According to PBEsol, In10Sn4Bi in I4/m, #87 has a D(E) averaged from about 0.4 eV below to about 0.4 eV above EF of 0.405 states/eV per atom. According to PBEsol, neutral V(Pd) (site 2 of 5) in Mg3Pd12Al in P4/mmm, #123 (calculated in a cell of 32 atoms) has a D(E) averaged from about 0.4 eV below to about 0.4 eV above EF of 0.796 states/eV per atom.